DFT results

[optB88-vdW//r²SCAN+rVV10] clean W(110) surface, reaction [C3H9O3Si]* + Hf(NMe2)4 → NMe2* + [C3H9O3Si]Hf(NMe2)3* (Hf(NMe2)4 = tetrakis(dimethylamido)hafnium) at a full inhibitor layer of trimethoxy(phenyl)silane (bound by SiPh(OMe)3 → SiC9H13O3* + ½ H2; 1.3 per nm²), 1.48 nm² cell (remark: not checked against measurements; from a constrained structure, not a true saddle): transition-state energy relative to the separated reactants = 0.16 eV, reaction barrier from the adsorbed state = 1.46 eV
[rev-vdW-DF2//r²SCAN+rVV10] clean Ru(0001) surface, reaction Hf(NMe2)4 → Hf(NMe2)3* + NMe2* (Hf(NMe2)4 = tetrakis(dimethylamido)hafnium) at a full inhibitor layer of 2,2,6,6-tetramethyl-3,5-heptanedione (enol) (bound by Hthd → C11H19O2* + ½ H2; 1.9 per nm²), 1.57 nm² cell (remark: not checked against measurements; from a constrained structure, not a true saddle): transition-state energy relative to the separated reactants = 4.61 eV, reaction barrier from the adsorbed state = 5.17 eV, ΔE‡ shift of the TS level by the inhibitor (inhibited − uninhibited, best site on each) = 7.17 eV